Q: What does DD-PBE0 give for interstitial O in amorphous InGaZnO4 (cooled at 3 K/ps) (at a site where it rests at charge 0 as a peroxide ion, with O bonded to Ga at 1.98 Å, In at 2.39 Å, In at 2.48 Å, and O bonded to Zn at 2.09 Å, Zn at 2.12 Å, Ga at 2.13 Å, Fermi level at the conduction band minimum, against ½O2) (remark: a learned potential made the glass; not checked against measurements, and a related check on crystals missed; a single hole may be bound too weakly; one site in one model)?
A: The formation energy in charge state -1 is 0.20 eV.

Task: estimate the transition-state theory on rev-vdW-DF2//r2SCAN+rVV10 result for the reaction MoO2Br* + H2 → MoHO2* + HBr on amorphous SiO2 with 4.1 OH/nm², functionalized by O-H* + MoO2Br2 → O-MoO2Br* + HBr (1.45 nm² periodic slab, gas held at 10 Pa) (remark: not checked against measurements; no saddle was found; one patch of a glass that a learned potential made; the reference surface relaxed to a lower form; the slab has a lower form).
Answer: log10 of the site-normalized net reaction rate in s⁻¹ at 150 °C, with competing channels neglected -11.0, log10 of the site-normalized net reaction rate in s⁻¹ at 250 °C, with competing channels neglected -8.0, log10 of the site-normalized net reaction rate in s⁻¹ at 350 °C, with competing channels neglected -6.1 and log10 of the site-normalized net reaction rate in s⁻¹ at 450 °C, with competing channels neglected -4.7